Relaxed structures from a DFT study of Sb on Si's site next to interstitial O in SiGe (F-43m); an ordered alloy

They can include metastable forms, forms that only their symmetry keeps from distorting, and reference structures, such as a clean host or a free molecule. Many lattices were held, and may come from another functional. Learned potentials proposed many of the starting structures, and made any amorphous part.

A supercell with the defect (32 Ge, 1 O, 1 Sb and 31 Si atoms, charge -1), relaxed in r2SCAN:
65
Lattice="-0.0001 0 -11.0936 11.0935 0 0.0001 0 -11.0935 0" pbc="T T T"
Ge 2.773 -8.34 -11.086
Ge 8.301 -8.278 -11.068
Ge 11.07 -11.085 -11.026
Ge 0.012 -5.564 -11.042
Ge 5.567 -0.021 -11.045
Si 1.411 -4.097 -9.772
Si 1.388 -9.721 -9.685
Si 6.945 -9.701 -9.702
Si 4.152 -6.922 -9.714
Si 9.7 -6.921 -9.672
Si 6.918 -4.16 -9.705
Si 4.124 -1.418 -9.739
Si 9.694 -1.394 -9.682
Ge 2.754 -5.503 -8.366
Ge 5.56 -8.312 -8.337
Ge 11.088 -8.333 -8.328
Ge 8.325 -5.519 -8.294
Ge 5.532 -2.76 -8.327
Ge 11.089 -2.812 -8.333
Ge 2.797 -0.01 -8.321
Ge 8.279 -0.027 -8.314
Si 4.196 -9.707 -6.958
Si 9.669 -9.703 -6.976
Si 1.368 -6.897 -7.001
Si 1.398 -1.423 -6.981
Si 6.935 -6.925 -6.932
Si 4.156 -4.157 -6.941
Si 9.669 -4.104 -6.889
Si 6.955 -1.445 -6.904
Ge 2.905 -8.153 -5.68
Ge 11.001 -0.093 -5.696
Ge 11.075 -5.564 -5.59
Ge 5.565 -0.017 -5.567
Ge 8.31 -8.336 -5.545
Ge 5.594 -5.495 -5.541
Ge 2.761 -2.787 -5.531
Ge 8.458 -2.611 -5.414
Sb 1.452 -9.692 -4.183
Si 6.924 -9.726 -4.16
Si 4.232 -6.887 -4.154
Si 9.678 -6.917 -4.176
Si 1.407 -4.268 -4.189
Si 7 -4.098 -4.192
Si 4.216 -1.425 -4.172
Si 10.013 -1.207 -3.829
Ge 5.551 -8.338 -2.779
Ge 2.807 -5.568 -2.76
Ge 8.261 -5.573 -2.782
Ge 11.084 -3.065 -2.755
Ge 5.568 -2.817 -2.766
O 0.046 -0.343 -2.802
Ge 8.27 -11.082 -2.737
Ge 10.984 -8.228 -2.671
Ge 2.946 -0.124 -2.652
Si 1.058 -1.212 -1.679
Si 1.394 -6.919 -1.36
Si 6.892 -6.934 -1.381
Si 4.103 -4.105 -1.363
Si 6.914 -1.398 -1.377
Si 4.217 -9.713 -1.345
Si 9.653 -9.706 -1.319
Si 9.659 -4.281 -1.349
Ge 2.636 -2.613 -0.139
Ge 5.513 -5.519 -0.018
Ge 8.325 -2.787 -0.002

A supercell with the defect (32 Ge, 1 O, 1 Sb and 31 Si atoms, charge -1), relaxed in HSE06:
65
Lattice="-0.0001 0 -11.0936 11.0935 0 0.0001 0 -11.0935 0" pbc="T T T"
Ge 2.772 -8.34 -11.086
Ge 8.308 -8.283 -11.073
Ge 11.07 -11.086 -11.02
Ge 0.013 -5.563 -11.043
Ge 5.564 -0.022 -11.043
Si 1.414 -4.095 -9.774
Si 1.389 -9.72 -9.684
Si 6.947 -9.7 -9.705
Si 4.154 -6.925 -9.713
Si 9.7 -6.923 -9.674
Si 6.919 -4.161 -9.706
Si 4.123 -1.421 -9.738
Si 9.692 -1.397 -9.678
Ge 2.757 -5.503 -8.368
Ge 5.561 -8.316 -8.336
Ge 11.089 -8.333 -8.326
Ge 8.325 -5.522 -8.294
Ge 5.534 -2.762 -8.326
Ge 11.089 -2.817 -8.331
Ge 2.797 -0.012 -8.321
Ge 8.278 -0.027 -8.313
Si 4.195 -9.709 -6.958
Si 9.669 -9.704 -6.975
Si 1.369 -6.896 -7.001
Si 1.397 -1.424 -6.982
Si 6.935 -6.927 -6.932
Si 4.157 -4.158 -6.941
Si 9.667 -4.106 -6.889
Si 6.954 -1.446 -6.904
Ge 2.905 -8.155 -5.679
Ge 11.004 -0.092 -5.691
Ge 11.077 -5.563 -5.589
Ge 5.564 -0.018 -5.565
Ge 8.312 -8.336 -5.543
Ge 5.596 -5.496 -5.541
Ge 2.763 -2.787 -5.533
Ge 8.464 -2.608 -5.411
Sb 1.453 -9.69 -4.186
Si 6.922 -9.724 -4.161
Si 4.231 -6.886 -4.154
Si 9.681 -6.917 -4.175
Si 1.409 -4.264 -4.191
Si 7.001 -4.098 -4.194
Si 4.216 -1.427 -4.172
Si 10.015 -1.196 -3.823
Ge 5.551 -8.338 -2.778
Ge 2.807 -5.567 -2.76
Ge 8.262 -5.572 -2.782
Ge 11.084 -3.057 -2.759
Ge 5.566 -2.824 -2.766
O 0.031 -0.325 -2.79
Ge 8.263 -11.085 -2.737
Ge 10.988 -8.234 -2.673
Ge 2.942 -0.124 -2.655
Si 1.048 -1.199 -1.685
Si 1.393 -6.919 -1.362
Si 6.894 -6.935 -1.381
Si 4.103 -4.108 -1.359
Si 6.908 -1.401 -1.375
Si 4.215 -9.713 -1.345
Si 9.658 -9.715 -1.326
Si 9.66 -4.277 -1.35
Ge 2.632 -2.607 -0.145
Ge 5.515 -5.523 -0.015
Ge 8.325 -2.787 -0.001

A supercell with the defect (32 Ge, 1 O, 1 Sb and 31 Si atoms, charge -1), relaxed in PBEsol:
65
Lattice="-0.0001 0 -11.0936 11.0935 0 0.0001 0 -11.0935 0" pbc="T T T"
Ge 2.771 -8.339 -11.087
Ge 8.32 -8.286 -11.082
Ge 11.073 -11.089 -11.008
Ge 0.017 -5.561 -11.043
Ge 5.567 -0.019 -11.037
Si 1.421 -4.09 -9.782
Si 1.392 -9.719 -9.678
Si 6.956 -9.696 -9.707
Si 4.153 -6.924 -9.713
Si 9.701 -6.92 -9.676
Si 6.918 -4.161 -9.708
Si 4.118 -1.419 -9.741
Si 9.69 -1.398 -9.67
Ge 2.752 -5.503 -8.369
Ge 5.562 -8.317 -8.341
Ge 11.085 -8.334 -8.327
Ge 8.323 -5.522 -8.296
Ge 5.529 -2.763 -8.33
Ge 11.091 -2.822 -8.333
Ge 2.798 -0.013 -8.315
Ge 8.271 -0.03 -8.307
Si 4.199 -9.708 -6.958
Si 9.665 -9.703 -6.975
Si 1.364 -6.897 -7.003
Si 1.394 -1.427 -6.982
Si 6.933 -6.927 -6.933
Si 4.154 -4.159 -6.942
Si 9.664 -4.102 -6.89
Si 6.951 -1.455 -6.899
Ge 2.914 -8.144 -5.684
Ge 11.001 -0.093 -5.693
Ge 11.072 -5.562 -5.594
Ge 5.563 -0.019 -5.566
Ge 8.309 -8.334 -5.544
Ge 5.602 -5.488 -5.542
Ge 2.763 -2.785 -5.532
Ge 8.48 -2.594 -5.408
Sb 1.466 -9.695 -4.181
Si 6.92 -9.723 -4.163
Si 4.239 -6.879 -4.153
Si 9.679 -6.915 -4.178
Si 1.41 -4.269 -4.195
Si 7.013 -4.089 -4.199
Si 4.219 -1.43 -4.17
Si 10.007 -1.198 -3.826
Ge 5.548 -8.339 -2.779
Ge 2.806 -5.569 -2.759
Ge 8.256 -5.575 -2.784
Ge 11.083 -3.061 -2.762
Ge 5.568 -2.83 -2.767
O 0.02 -0.304 -2.774
Ge 8.253 -11.088 -2.737
Ge 10.985 -8.233 -2.677
Ge 2.948 -0.138 -2.64
Si 1.048 -1.206 -1.673
Si 1.39 -6.921 -1.364
Si 6.892 -6.94 -1.379
Si 4.098 -4.105 -1.36
Si 6.902 -1.403 -1.373
Si 4.217 -9.714 -1.342
Si 9.67 -9.731 -1.335
Si 9.656 -4.282 -1.35
Ge 2.626 -2.594 -0.158
Ge 5.512 -5.522 -0.018
Ge 8.326 -2.785 -0.002

A supercell with the defect (32 Ge, 1 O, 1 Sb and 31 Si atoms, charge -1), relaxed in RPBE:
65
Lattice="-0.0001 0 -11.0936 11.0935 0 0.0001 0 -11.0935 0" pbc="T T T"
Ge 2.77 -8.339 -11.087
Ge 8.316 -8.282 -11.08
Ge 11.072 -11.09 -11.008
Ge 0.016 -5.563 -11.041
Ge 5.566 -0.02 -11.036
Si 1.42 -4.09 -9.782
Si 1.392 -9.719 -9.679
Si 6.955 -9.696 -9.707
Si 4.153 -6.925 -9.713
Si 9.7 -6.92 -9.673
Si 6.919 -4.161 -9.707
Si 4.119 -1.42 -9.74
Si 9.69 -1.399 -9.669
Ge 2.755 -5.499 -8.372
Ge 5.564 -8.315 -8.341
Ge 11.086 -8.334 -8.327
Ge 8.322 -5.52 -8.294
Ge 5.53 -2.762 -8.328
Ge 11.09 -2.824 -8.333
Ge 2.799 -0.012 -8.317
Ge 8.271 -0.028 -8.308
Si 4.201 -9.709 -6.96
Si 9.665 -9.702 -6.976
Si 1.364 -6.892 -7.007
Si 1.396 -1.427 -6.984
Si 6.934 -6.927 -6.933
Si 4.154 -4.158 -6.941
Si 9.663 -4.102 -6.887
Si 6.953 -1.453 -6.899
Ge 2.92 -8.136 -5.693
Ge 10.999 -0.096 -5.697
Ge 11.072 -5.563 -5.594
Ge 5.563 -0.017 -5.566
Ge 8.31 -8.334 -5.543
Ge 5.603 -5.486 -5.543
Ge 2.762 -2.784 -5.532
Ge 8.478 -2.594 -5.406
Sb 1.472 -9.689 -4.19
Si 6.92 -9.723 -4.163
Si 4.241 -6.878 -4.153
Si 9.681 -6.916 -4.176
Si 1.412 -4.27 -4.196
Si 7.012 -4.09 -4.199
Si 4.221 -1.43 -4.171
Si 10 -1.21 -3.833
Ge 5.548 -8.339 -2.779
Ge 2.807 -5.569 -2.759
Ge 8.255 -5.575 -2.784
Ge 11.083 -3.067 -2.76
Ge 5.567 -2.832 -2.767
O 0.021 -0.31 -2.777
Ge 8.252 -11.089 -2.738
Ge 10.984 -8.234 -2.675
Ge 2.952 -0.139 -2.64
Si 1.054 -1.215 -1.669
Si 1.39 -6.921 -1.363
Si 6.89 -6.938 -1.379
Si 4.097 -4.105 -1.358
Si 6.901 -1.404 -1.373
Si 4.217 -9.713 -1.341
Si 9.663 -9.728 -1.329
Si 9.654 -4.285 -1.346
Ge 2.625 -2.594 -0.156
Ge 5.511 -5.52 -0.017
Ge 8.325 -2.784 -0.002
